We ran DFT-PBEsol on LaNi₄Ag in F4̄3m and found that its VRH Poisson's ratio is 0.334, its vL (polycrystal) is 4.773 km/s, its transverse acoustic velocity vT in polycrystalline form is 2.384 km/s and its elastic-constant Debye temperature TD is 327.6 K. As measured, LaB6 (Pm-3m) has a Poisson's ratio of 0.2 and a Debye temperature of 396 K. We ran DFT (r2SCAN) on LaB₆ in Pm3̄m and found that its VRH Poisson's ratio is 0.192, its vL (polycrystal) is 8.810 km/s, its transverse acoustic velocity vT in polycrystalline form is 5.441 km/s and its elastic-constant Debye temperature TD is 823.2 K. We ran DFT (LDA) on L12 Cu₃Ag and found that its VRH Poisson's ratio is 0.361, its vL (polycrystal) is 4.881 km/s, its transverse acoustic velocity vT in polycrystalline form is 2.274 km/s and its elastic-constant Debye temperature TD is 331.2 K. We ran DFT (r2SCAN) on V₆WSi in Pm3̄ and found that its VRH Poisson's ratio is 0.324, its vL (polycrystal) is 6.338 km/s, its transverse acoustic velocity vT in polycrystalline form is 3.235 km/s and its elastic-constant Debye temperature TD is 453.6 K. When Sr₂ZrTaO₆ in Fm3̄m is calculated with hybrid DFT (HSE06), the VRH Poisson's ratio is 0.301, the vL (polycrystal) is 6.672 km/s, the transverse acoustic velocity vT in polycrystalline form is 3.562 km/s and the elastic-constant Debye temperature TD is 496.4 K. When Pt2TeSe6 in P-31m is calculated with DFT-PBEsol, the VRH Poisson's ratio is 0.301, the vL (polycrystal) is 3.312 km/s, the transverse acoustic velocity vT in polycrystalline form is 1.766 km/s and the elastic-constant Debye temperature TD is 211.6 K. When ScIr₂Ga in Fm3̄m is calculated with DFT (r2SCAN), the VRH Poisson's ratio is 0.290, the vL (polycrystal) is 5.055 km/s, the transverse acoustic velocity vT in polycrystalline form is 2.749 km/s and the elastic-constant Debye temperature TD is 369.7 K. When CsAsCl₆ in F4̄3m is calculated with DFT-PBEsol, the VRH Poisson's ratio is 0.331, the vL (polycrystal) is 1.759 km/s, the transverse acoustic velocity vT in polycrystalline form is 0.884 km/s and the elastic-constant Debye temperature TD is 91.71 K. We ran r2SCAN+rVV10 on WPtSe₂Te₂ in P3̄m1 and found that its VRH Poisson's ratio is 0.247. When NbRu2In in Fm-3m is calculated with DFT (r2SCAN), the VRH Poisson's ratio is 0.294, the vL (polycrystal) is 5.941 km/s, the transverse acoustic velocity vT in polycrystalline form is 3.210 km/s and the elastic-constant Debye temperature TD is 423.7 K. We ran DFT (r2SCAN) on Ta7Ge in Pm-3 (on the lattice of V7Ge) and found that its VRH Poisson's ratio is 0.351, its vL (polycrystal) is 6.030 km/s, its transverse acoustic velocity vT in polycrystalline form is 2.889 km/s and its elastic-constant Debye temperature TD is 408.1 K. When SrSnS₃ in Pm3̄m is calculated with vdW-DF2, the VRH Poisson's ratio is 0.297, the vL (polycrystal) is 4.504 km/s, the transverse acoustic velocity vT in polycrystalline form is 2.420 km/s and the elastic-constant Debye temperature TD is 262.6 K. We ran DFT-PBEsol on Mg₄La₄Li₃CdIn₄ in P4̄3m and found that its VRH Poisson's ratio is 0.273, its vL (polycrystal) is 3.887 km/s, its transverse acoustic velocity vT in polycrystalline form is 2.171 km/s and its elastic-constant Debye temperature TD is 247.2 K. When TlYbBr₃ in Pm3̄m is calculated with DFT (r2SCAN), the VRH Poisson's ratio is 0.297. We ran DFT-PBEsol on Cs₂RbInF₆ in Fm3̄m and found that its VRH Poisson's ratio is 0.352, its vL (polycrystal) is 3.219 km/s, its transverse acoustic velocity vT in polycrystalline form is 1.536 km/s and its elastic-constant Debye temperature TD is 186.5 K. We ran DFT (r2SCAN) on ZrCu₃S₄ in P4̄3m and found that its VRH Poisson's ratio is 0.281, its vL (polycrystal) is 3.749 km/s, its transverse acoustic velocity vT in polycrystalline form is 2.069 km/s and its elastic-constant Debye temperature TD is 247.6 K.